First-principles data

Calculations on SnAl2MgP4 (I-4) with r²SCAN yield a shear modulus of 40 GPa and a Young's modulus (Y) of 101 GPa. Calculations on Ba5Ti3O12 (P4/nmm) with r2SCAN+rVV10 yield a shear modulus of 59 GPa and a Young's modulus (Y) of 149 GPa. With r2SCAN+rVV10, we obtain for Na8Ag3Cd (P422) a shear modulus of 9 GPa and a Young's modulus (Y) of 23 GPa. Calculations on NaSr8Cu3(AsO4)7(SO4) (P1) with r2SCAN+U yield a shear modulus of 21 GPa and a Young's modulus (Y) of 55 GPa.